Calculated properties

Compound	Space group	Case	Functional	Remark	Valence band maximum below the vacuum level [eV]	expt.
HfO₂	P4₂/nmc	(100) face, thickness t = 19.5 Å	HSE06@PBE	-	6.69	-
GeSiO₄	P2₁	(001) face, thickness t = 21.1 Å	DFT (PBEsol)	-	8.06	-
HfZrO₄	Pmmn	(010) face, thickness t = 5.4 Å	HSE06@PBE	-	6.06	-
InGaNAs	P3m1	(112̄0) face, thickness t = 7.5 Å	r²SCAN+rVV10	-	5.31	-
InCl	Cmcm	(001) face, thickness t = 13.4 Å	HSE06@PBE	-	5.40	-
AlH3	R-3c	(11-20) surface, 6.6 Å film	r2SCAN meta-GGA	-	6.62	-
BN	-	sheet	HSE06 hybrid DFT	-	6.57	-
AsSbSTe₂	R3m	freestanding sheet, 3 layers thick	PBE0@PBE	-	5.01	-
AlN	F-43m	(110) surface, 7.7 Å film	HSE06@PBE	-	6.36	AlN (P63mc): ionisation energy 9.5 eV (air-exposed epitaxial film, unchanged after sputter and anneal, synchrotron ARUPS)
In₄TeSeS₂	Cm	freestanding sheet, 1L nanosheet	HSE06@PBE	doubtful	6.00	-
Ca₂Cl₃Br	P6̄m2	(112̄0) face, thickness t = 9.4 Å	PBE+D3(BJ)	-	5.94	-
WMoS₄	Pm	freestanding sheet, 2 layers thick	DFT (PBE)	doubtful	5.36	-
AgLiS	Cmcm	(100) face, thickness t = 6.8 Å	DFT (PBE)	-	4.97	-
InGaNSb	P3m1	(112̄0) face, thickness t = 7.7 Å	RPBE+D3	-	4.29	-
SiO₂	-	(110)-cut slab, ≈12 Å thick, O → Se substitution at the outermost O sites	PBEsol+D3(BJ)	-	6.60	-
delafossite CuInO2	R-3m	(11-20) surface, 8.4 Å film	DFT (PBE)	-	4.61	-